Computed values

## YPt5As(001) surface [P4/mmm]
BEEF-vdW, on RPBE's structures results
ΔE_ads of H* (DFT, BEEF-vdW): -0.19 eV
ΔE_ads of O* (DFT, BEEF-vdW): 1.62 eV
E_ads(H) − E_ads(O) (BEEF-vdW): -1.82 eV

## Hf2Zr4Ru5Pt2(001) surface [I4/mmm]
BEEF-vdW, on RPBE's structures results
ΔE_ads of H* (DFT, BEEF-vdW): -0.26 eV
BEEF-vdW adsorption energy of OH: 0.08 eV
BEEF-vdW adsorption energy of H relative to that of OH: -0.34 eV

## TaCoNi2(112) surface [I4/mmm]
BEEF-vdW, on RPBE's structures results
ΔE_ads of H* (DFT, BEEF-vdW): -0.56 eV
ΔE_ads of N* (DFT, BEEF-vdW): -0.68 eV
E_ads(H) − E_ads(N) (BEEF-vdW): 0.12 eV

## Ti3S4(101) surface [C2/m], slab: large
BEEF-vdW, on RPBE's structures results
ΔE_ads of H* (DFT, BEEF-vdW): 0.64 eV

## HfTi2CN2 [C2/m], (51-1) surface
BEEF-vdW, on RPBE's structures results
ΔE_ads of H* (DFT, BEEF-vdW): 0.06 eV

## Ti3GeSi2(230) surface [Pnma], slab: large
BEEF-vdW, on RPBE's structures results
ΔE_ads of H* (DFT, BEEF-vdW): -0.14 eV
ΔE_ads of N* (DFT, BEEF-vdW): -1.11 eV
E_ads(H) − E_ads(N) (BEEF-vdW): 0.96 eV

## Zr4Ru3Ag2(001) surface [I4/mmm], slab: large
BEEF-vdW, on RPBE's structures results
ΔE_ads of H* (DFT, BEEF-vdW): 0.09 eV
BEEF-vdW adsorption energy of CO: -0.21 eV
BEEF-vdW adsorption energy of H relative to that of CO: 0.30 eV

## D024 HfPt3 [P63/mmc], (0001) surface, slab: large
BEEF-vdW, on RPBE's structures results
ΔE_ads of H* (DFT, BEEF-vdW): -0.42 eV
BEEF-vdW adsorption energy of CO: -1.43 eV
BEEF-vdW adsorption energy of H relative to that of CO: 1.01 eV

## Ta2FeNiGe2(120) surface [Pmn2_1], slab: large
BEEF-vdW, on RPBE's structures results
ΔE_ads of H* (DFT, BEEF-vdW): -0.72 eV

## Mn2Al2Ge(001) surface [P4/nmm], slab: large
BEEF-vdW, on RPBE's structures results
ΔE_ads of H* (DFT, BEEF-vdW): -0.39 eV
ΔE_ads of S* (DFT, BEEF-vdW): -1.05 eV
E_ads(H) − E_ads(S) (BEEF-vdW): 0.66 eV

## Hf7Ti2Ge2N8(0001) surface [P-6m2], slab: large
BEEF-vdW, on RPBE's structures results
ΔE_ads of H* (DFT, BEEF-vdW): -0.23 eV

## Sc10Zr5Ru10Ag9Al(001) surface [I4], slab: large
BEEF-vdW, on RPBE's structures results
ΔE_ads of H* (DFT, BEEF-vdW): -0.21 eV
BEEF-vdW adsorption energy of CO: -0.53 eV
BEEF-vdW adsorption energy of H relative to that of CO: 0.32 eV

## Ir4SiTe7(10-11) surface [R3], slab: large
BEEF-vdW, on RPBE's structures results
ΔE_ads of H* (DFT, BEEF-vdW): -0.61 eV
ΔE_ads of O* (DFT, BEEF-vdW): 0.56 eV
E_ads(H) − E_ads(O) (BEEF-vdW): -1.16 eV

## Pt4AlGe2Si(100) surface [P2_1], slab: large
BEEF-vdW, on RPBE's structures results
ΔE_ads of H* (DFT, BEEF-vdW): -0.09 eV
BEEF-vdW adsorption energy of CO: -0.47 eV
BEEF-vdW adsorption energy of H relative to that of CO: 0.38 eV